{"formula": "4H-SiC", "sg": "P63mc", "case": "Cl on C's site next to a vacancy of Si, 4H polytype, charge +2, spin 3/2, on the hexagonal site of Si and the quasi-cubic site of C, about Cs symmetry, nucleus: Si with 4 C at 1.84 to 1.89 Å, 1.84 Å from the atom with the most spin, mean of 4 alike", "xc": "DD-PBE0 on HSE06 geometries", "remark": "a state with opposed spins is lower; the ground state is unsure; the isotropic part lacks core polarization", "isotropic hyperfine interaction with the ²⁹Si nucleus [MHz]": 10.0, "²⁹Si dipolar hyperfine coupling T (A∥ = a_iso + 2T) [MHz]": 0.20}